formula	system	theory	remark	result
HfCp(NMe2)3 adsorbed on hydroxylated monoclinic HfO2(-111), with 2.3 terminal OH and 2.3 bridging OH per nm²	coverage 0.76 per nm², intact	HSE06-D3//r2SCAN+rVV10	not checked against measurements	adsorbate binding energy Eb (more negative = stronger binding) -1.55 eV
gas-phase reaction BMe2Cl → BMe2 + Cl	-	PBE0-D3(BJ)	-	d(B-Cl) to the leaving ligand in the reactant 1.772 angstrom; cumulative Wiberg-Mayer bond order of the leaving ligand to the remaining fragment 1.20; relaxed force constant of the breaking bond 308 N/m; Σq_Bader over the atoms of the leaving ligand, reactant state -0.73 e; electronic dissociation energy to unrelaxed fragments 527 kJ/mol
bare TiN(100)	reaction MeSO3H → O3SMe* + H* (by O-H scission, with the H going to the surface's N; MeSO3H = methanesulfonic acid), 1.16 nm² cell	optB88-vdW//r2SCAN+rVV10	not checked against measurements; its electronic state is in doubt	final-state energy with products adsorbed, relative to reactants at infinite separation -2.27 eV
T1-Mo5Si3	J ∥ [001] on (100), single crystal, Fuchs-Sondheimer-type diffuse surfaces with p = 0	r2SCAN + a Boltzmann size-effect model	not checked against measurements; its bulk resistivity comes from a calculation that missed its lab check	thin-film resistivity at 295 K and 5 nm thickness 65.3 μΩ cm; thin-film resistivity at 295 K and 10 nm thickness 56.4 μΩ cm; thin-film resistivity at 295 K and 20 nm thickness 52.0 μΩ cm
amorphous InZnO_x (In/Zn = 1/3)	O atom (bonded to 1 In and 3 Zn; to 1 In and 4 Zn without the defect; 3.22 Å from the defect) at an O vacancy holding one H (charge -1; as H on metal; the missing O was bonded to 1 In and 3 Zn; nearest metals Zn at 1.5 Å, Zn at 1.7 Å, Zn at 1.8 Å, Zn at 2.6 Å and Zn at 2.9 Å)	LAK on r2SCAN geometries	such values missed their lab check; a learned potential made the glass; metals trap two of the electrons, and in HSE06 such forms are almost never as stable as charge +1	C_Q (e²qQ/h) of ¹⁷O -3.28 MHz
amorphous SiO2 with 4.1 OH/nm²	reaction [C5H9O2]* + Hf(NMe2)4 → NMe2* + [C5H9O2]Hf(NMe2)3 (Hf(NMe2)4 = tetrakis(dimethylamido)hafnium) at a full inhibitor layer of pivalic acid (bound by tBuCOOH + OH* → C5H9O2* + H2O; 2.8 per nm²), lateral cell area: 1.45 nm²	ωB97M-V//r2SCAN+rVV10	not checked against measurements; one patch of a glass that a learned potential made; the slab has a lower form	final-state energy with products adsorbed, relative to reactants at infinite separation -1.72 eV; ΔE, separated reactants → separated products -0.20 eV
NO adsorbed on W(110), with half a layer of O in threefold hollows (2×1)	coverage 0.88 per nm², intact	RPBE	-	minimum N-W distance between adsorbate N and surface W 2.02 angstrom
amorphous InGaZnO4 with 6.9 OH groups/nm²	Cl atom (in AlClHO; bonded to Al) of the adsorbed product of the step O-AlCl2* + H2O → O-AlCl(OH)* + HCl (earlier: AlCl3 monomer binds at O-H and loses Cl as HCl), θ = 0.86 nm⁻²	HSE06 ΔSCF on r2SCAN+rVV10 geometries	not checked against measurements; one small patch, and a learned potential made the glass; the surface is metastable, as it has a lower form; the product may have lower forms	Cl 2p3/2 binding energy minus that of Cl bonded to Al in gaseous AlCl3 -2.86 eV